First-principles data

crystal, case, theory, remark, result
amorphous In-Ga mixed oxide with a molar In-to-Ga ratio of 1:5, "Ga atom (with a share of the trapped electrons; neighbours O at 1.86, 1.90 and 1.99 Å; nearest metal Ga at 2.41 Å; 3.02 Å from the defect) at interstitial H (charge -1; as a hydroxyl; nearest metals Ga at 2.6 Å, Ga at 2.7 Å, Ga at 2.8 Å, Ga at 2.9 Å and Ga at 3.0 Å)", LAK on r²SCAN geometries, "such values missed their lab check; a learned potential made the glass; metals trap two of the electrons, and in HSE06 such forms are almost never as stable as charge +1; includes a lasting rearrangement of the glass", ⁷¹Ga quadrupolar coupling constant C_Q -27.2 MHz; electric-field-gradient (EFG) asymmetry η 0.78
a-InGaZnO (In:Ga:Zn = 1:4:1), "Ga atom (bonded to 5 O; 3.85 Å from the defect) at an O vacancy holding two H (charge 0; as two H on metals; the missing O was bonded to 3 Ga and 1 Zn; nearest metals Ga at 1.7 Å, Ga at 2.0 Å, Ga at 2.4 Å, Zn at 2.7 Å and Ga at 3.5 Å)", r2SCAN meta-GGA, such values missed their lab check; a learned potential made the glass, ⁷¹Ga quadrupolar coupling constant C_Q 11.8 MHz; electric-field-gradient (EFG) asymmetry η 0.80
amorphous InGaZnO₄, "Ga atom (bonded to 4 O; 3.87 Å from the defect) at an O vacancy with one H 2.1 Å away (charge -1; as H on metal; the missing O was bonded to 1 Ga and 2 Zn; the metals nearest to the vacant site are Zn at 1.4 Å, Ga at 1.6 Å, Zn at 2.8 Å, Zn at 3.4 Å and Zn at 3.6 Å)", HSE06 on r²SCAN geometries, "such values missed their lab check; a learned potential made the glass; metals trap two of the electrons, and in HSE06 such forms are almost never as stable as charge +1", ⁷¹Ga quadrupolar coupling constant C_Q -12.8 MHz
amorphous Ga-Zn mixed oxide with a molar Ga-to-Zn ratio of 2:1, "Ga atom (bonded to 4 O at 1.83 to 1.89 Å), defect-free, melt-quenched sample 4", HSE06 on r²SCAN geometries, such values missed their lab check; a learned potential made the glass, ⁷¹Ga quadrupolar coupling constant C_Q 18.9 MHz
amorphous In-Ga mixed oxide with a molar In-to-Ga ratio of 1:1, "Ga atom (bonded to 5 O; 3.98 Å from the defect) at an O vacancy (charge +2; the missing O was bonded to 1 In and 2 Ga; nearest metals Ga at 1.8 Å, In at 1.9 Å, Ga at 2.9 Å, Ga at 3.2 Å and In at 3.7 Å)", LAK on r²SCAN geometries, such values missed their lab check; a learned potential made the glass, ⁷¹Ga quadrupolar coupling constant C_Q -22.3 MHz
amorphous Ga₂O₃, "Ga atom (bonded to 4 O; 3.45 Å from the defect) at an O vacancy holding two H (charge 0; as two H on metals; the missing O was bonded to 3 Ga; nearest metals Ga at 1.7 Å, Ga at 2.1 Å, Ga at 2.9 Å, Ga at 3.2 Å and Ga at 3.5 Å)", HSE06 on r²SCAN geometries, such values missed their lab check; a learned potential made the glass, ⁷¹Ga quadrupolar coupling constant C_Q 21.1 MHz
amorphous Ga-Zn mixed oxide with a molar Ga-to-Zn ratio of 1:1, "Ga atom (bonded to 4 O; 3.69 Å from the defect) at an O vacancy (charge +2; the missing O was bonded to 1 Ga and 2 Zn; nearest metals Zn at 2.5 Å, Zn at 2.5 Å, Ga at 2.8 Å, Ga at 3.1 Å and Ga at 3.4 Å)", HSE06 on r²SCAN geometries, such values missed their lab check; a learned potential made the glass; includes a lasting rearrangement of the glass, ⁷¹Ga quadrupolar coupling constant C_Q -11.8 MHz
amorphous Ga-Zn mixed oxide with a molar Ga-to-Zn ratio of 5:1, "Ga atom (bonded to 4 O; 2.79 Å from the defect) at an O vacancy holding two H (charge +2; as one H on metal and a hydroxyl; the missing O was bonded to 3 Ga; nearest metals Ga at 1.9 Å, Ga at 2.0 Å, Ga at 2.1 Å, Zn at 3.0 Å and Ga at 3.1 Å)", HSE06 on r²SCAN geometries, such values missed their lab check; a learned potential made the glass, ⁷¹Ga quadrupolar coupling constant C_Q 14.7 MHz
a-InGaZnO (In:Ga:Zn = 2:1:2), "Ga atom (with a share of the trapped electrons; neighbours O at 1.92, 1.94 and 2.01 Å; nearest metal Zn at 2.49 Å; 1.58 Å from the defect) at an O vacancy (charge 0; the missing O was bonded to 2 In, 1 Ga and 1 Zn; nearest metals Zn at 1.5 Å, Ga at 1.6 Å, In at 2.7 Å, In at 2.7 Å and Zn at 3.2 Å)", HSE06 on r²SCAN geometries, such values missed their lab check; a learned potential made the glass, ⁷¹Ga quadrupolar coupling constant C_Q -15.7 MHz; electric-field-gradient (EFG) asymmetry η 0.58
a-InGaZnO (In:Ga:Zn = 2:3:1), "Ga atom (bonded to 5 O at 1.87 to 2.11 Å), defect-free, melt-quenched sample 8", r2SCAN meta-GGA, such values missed their lab check; a learned potential made the glass, ⁷¹Ga quadrupolar coupling constant C_Q -17.9 MHz; electric-field-gradient (EFG) asymmetry η 0.51
amorphous In-Ga mixed oxide with a molar In-to-Ga ratio of 1:2, "Ga atom (bonded to 5 O; 3.28 Å from the defect) at an O vacancy holding one H (charge -1; as H on metal; the missing O was bonded to 3 Ga; nearest metals Ga at 1.9 Å, Ga at 2.1 Å, Ga at 2.4 Å, Ga at 2.7 Å and Ga at 3.4 Å)", LAK on r²SCAN geometries, "such values missed their lab check; a learned potential made the glass; it may ionize in a larger cell; metals trap two of the electrons, and in HSE06 such forms are almost never as stable as charge +1", ⁷¹Ga quadrupolar coupling constant C_Q 21.5 MHz
a-InGaZnO (In:Ga:Zn = 1:2:1), "Ga atom (bonded to 5 O; 3.50 Å from the defect) at interstitial H (charge -1; as a hydroxyl; nearest metals Zn at 2.3 Å, Zn at 2.4 Å, Zn at 2.6 Å, Ga at 2.8 Å and Ga at 3.5 Å)", r2SCAN meta-GGA, "such values missed their lab check; a learned potential made the glass; metals trap two of the electrons, and in HSE06 such forms are almost never as stable as charge +1; includes a lasting rearrangement of the glass", ⁷¹Ga quadrupolar coupling constant C_Q -18.4 MHz; electric-field-gradient (EFG) asymmetry η 0.62